crystal  symmetry  system  method  formation energy E_f [eV]
Al4Zr2C5  R-3m  neutral Zr vacancy, 33-atom cell, from the pure elements  PBEsol  8.79
Cu4TiP2As2  P4/mmm  neutral As-on-Ti antisite, 36-atom cell, from the pure elements  PET-OMat-S (machine-learned potential)  3.36